crystal	system	theory	remark	result
a free-standing (111) film of 3 cation layers cut from non-polar orthorhombic (Pbcn) ZrO2	indexed on a 5.0 × 5.6 × 5.2 Å cell, bare	HSE06 on r2SCAN+rVV10 geometries	not checked against measurements; the Pbcn crystal isn't quite a minimum; the film left that phase as it relaxed, and what it became depends on the search; the k-mesh can miss a band edge	ionisation energy (mean of both faces) 7.84 eV; electron affinity (mean of both faces) 2.38 eV; calculated band gap (counting any surface states) 5.45 eV
amorphous Al$_{2}$O$_{3}$ surface with an OH density of 7.2 nm⁻²	WCl5 adsorbed on a full inhibitor layer of (dimethylamino)trimethylsilane (bound by SiMe3(NMe2) + H* → SiC3H9* + C2H7N; 2.7 per nm²), less one molecule per cell,, 1.11 nm² cell	transition-state theory on rev-vdW-DF2//r2SCAN+rVV10	not checked against measurements; one patch of a glass that a learned potential made; the slab has a lower form; with estimated vibrations	Arrhenius activation energy of molecular desorption (400 °C) 1.18 eV; log10 of the rate constant of molecular desorption in s⁻¹ (250 °C) 6.7; log10 of the rate constant of molecular desorption in s⁻¹ (400 °C) 9.2; log10 of the rate constant of molecular desorption in s⁻¹ (550 °C) 10.8
Mo(110) with half a monolayer of O adsorbed at three-fold hollows in a (2×1) pattern	F atom (bonded to 2 Mo of the surface; one of 2 alike) of reacted SF6 (split into F3S (on O) and 3 × F (on Mo)), coverage 0.89 per nm²	r2SCAN ΔSCF on r2SCAN+rVV10 geometries	not checked against measurements; other products may be lower	core-level F 1s binding-energy shift (relative to F bonded to S in gaseous SF6, after adding the adsorbate-free surface's work function) -5.81 eV; initial-state part of the F 1s shift (relative to F bonded to S in gaseous SF6, after adding the adsorbate-free surface's work function) -1.73 eV; final-state (screening) part of the F 1s shift (relative to F bonded to S in gaseous SF6, after adding the adsorbate-free surface's work function) -4.08 eV
substrate-free HfO$_{2}$ film 3 cation layers thick, cut parallel to the ($\bar{1}$11) plane of the monoclinic P21/c crystal	with 4 × (O replaced by 2 F) on each face per 44 Å² cell	r2SCAN+rVV10	not checked against measurements	change from the bulk in the spacing between cation layers 1 and 2 (counted from the surface, mean of both faces) 5.6 %